Computed values

PBEsol at r²SCAN's lattice run on B3 AlAs, V_Al-O_As, defect charge 0, point group C3v (remark: the ground state's spin is unsure) finished: average O–Al bond length (3 bonds of the defect O, 64-site supercell, single k-point) = 1.918 Å